Relaxed structures from a DFT study of Y on Zr's site next to a vacancy of O in ZrO2 (P21/c); on the O site with 3 Zr at 2.05 to 2.16 Å

They can include metastable forms, forms that only their symmetry keeps from distorting, and reference structures, such as a clean host or a free molecule. Many lattices were held, and may come from another functional. Learned potentials proposed many of the starting structures, and made any amorphous part.

A supercell with the defect (95 O, 1 Y and 47 Zr atoms, charge -1), relaxed in r2SCAN:
143
Lattice="-4.2917 -10.4497 -5.2508 4.2917 -10.4497 5.2508 -11.1685 5.2249 5.2802" pbc="T T T"
Zr -3.395 -10.231 -3.723
O -4.969 -9.109 -2.717
O -4.473 -11.778 -2.463
O -4.484 -6.572 -2.505
O -2.61 -14.769 -1.829
O -7.776 -9.563 -1.819
O -2.615 -9.546 -1.827
O -2.608 -4.306 -1.83
Zr -6.052 -10.669 -1.506
Zr -6.052 -5.439 -1.52
Zr -3.819 -13.282 -1.095
Zr -8.967 -8.06 -1.094
Zr -3.824 -8.059 -1.098
O -2.101 -17.389 -0.793
O -7.256 -12.169 -0.793
O -2.112 -12.161 -0.788
O -12.417 -6.941 -0.775
O -7.254 -6.943 -0.79
O -2.112 -6.938 -0.794
O -5.397 -14.398 -0.107
O -0.242 -14.392 -0.127
O -10.541 -9.181 -0.105
O -5.399 -9.182 -0.104
O -0.239 -9.18 -0.124
O -10.535 -3.957 -0.099
O -5.392 -3.96 -0.102
O -0.225 -3.988 -0.109
O -0.188 -19.562 -0.046
O -4.925 -11.721 0.144
O -10.07 -6.5 0.138
O -4.914 -6.498 0.121
O -3.054 -13.96 0.806
O -8.202 -8.733 0.809
O -3.066 -8.733 0.804
O -13.312 -3.536 0.821
O -8.203 -3.506 0.819
O -3.06 -3.484 0.798
Zr -1.324 -18.068 1.107
Zr -6.495 -12.848 1.12
Zr -1.334 -12.848 1.11
Zr -11.65 -7.619 1.122
Zr -6.488 -7.616 1.112
Zr -1.346 -7.617 1.107
Zr -11.639 -2.394 1.133
Zr -6.489 -2.391 1.116
Zr -1.346 -2.409 1.128
Zr -4.25 -15.455 1.537
Zr 0.907 -15.447 1.521
Zr -9.404 -10.229 1.541
Zr -4.254 -10.234 1.539
Zr 0.888 -10.227 1.52
Zr -9.403 -5.007 1.541
Zr -4.255 -4.997 1.522
Zr 0.907 -5.009 1.522
Zr -4.237 0.22 1.518
O -2.538 -16.565 1.837
O -2.544 -11.356 1.841
O -7.689 -11.346 1.843
O -7.685 -6.118 1.837
O -2.538 -6.111 1.829
O -7.687 -0.892 1.843
O -2.513 -0.879 1.81
O -12.84 -6.127 1.861
O -5.819 -14.33 2.525
O -0.678 -14.349 2.492
O -10.972 -9.102 2.526
O -5.826 -9.103 2.521
O -0.744 -9.107 2.491
O -10.967 -3.885 2.534
O -5.822 -3.88 2.521
O -0.66 -3.911 2.525
O -5.817 1.342 2.514
O -5.344 -6.563 2.748
O -0.201 -6.571 2.747
O -5.345 -17.018 2.764
O -10.494 -11.769 2.776
O -5.355 -11.79 2.767
O -0.197 -11.79 2.755
O -10.497 -6.563 2.766
O -10.496 -1.345 2.774
O -5.346 -1.341 2.756
O -8.624 -14.778 3.448
O -3.482 -14.778 3.441
O -3.498 -9.565 3.443
O -8.629 -9.548 3.431
O 1.549 -9.538 3.401
O -8.631 -4.331 3.442
O -3.481 -4.323 3.425
O -8.636 0.903 3.44
Zr -1.766 -10.666 3.734
Zr -6.917 -5.446 3.744
Zr -1.77 -5.437 3.737
Zr -6.923 -0.216 3.743
Zr -6.922 -15.897 3.751
Zr -12.071 -10.668 3.761
Zr -6.921 -10.666 3.751
Zr -12.075 -5.449 3.756
Zr -12.07 -0.224 3.76
Zr 0.454 -8.046 4.148
Zr -9.829 -13.282 4.182
Zr -4.68 -13.279 4.166
Zr 0.488 -13.271 4.168
Zr -9.831 -8.056 4.168
Zr -4.684 -8.053 4.161
Zr -9.829 -2.836 4.177
Zr -4.683 -2.832 4.164
Zr -9.86 2.398 4.17
O -8.115 -12.157 4.483
O -2.968 -12.165 4.47
O -8.112 -6.948 4.46
O -2.965 -6.947 4.457
O -8.115 -1.715 4.471
O -1.105 -9.175 5.141
O -6.253 -3.956 5.146
O -6.249 -9.182 5.151
O -10.926 -11.697 5.399
O -5.774 -11.721 5.394
O -0.629 -11.719 5.377
O -10.946 -6.502 5.39
O -5.78 -6.491 5.369
O -0.639 -6.481 5.386
O -10.929 -1.288 5.402
O -5.775 -1.272 5.389
O -10.937 3.914 5.45
O -9.054 -8.764 6.048
O -3.916 -8.726 6.066
O 1.242 -8.723 6.058
O -9.054 -3.521 6.071
O -3.909 -3.513 6.057
O -9.055 1.703 6.071
Zr -7.354 -7.613 6.384
Zr -2.201 -7.615 6.37
Zr -7.342 -2.393 6.383
Zr -5.114 -10.225 6.795
Zr -5.121 -5.012 6.801
O -8.556 -11.36 7.117
O -8.623 -6.191 7.073
O -3.379 -6.107 7.089
O -8.549 -0.905 7.111
O -6.697 -9.133 7.782
O -6.636 -3.841 7.769
O -6.152 -6.614 7.967
Y -7.824 -5.457 9.047
